SrCaMgAsSb in Cmc21 by MS1 => hole eff. mass (directional harmonic avg.) 0.680 m_e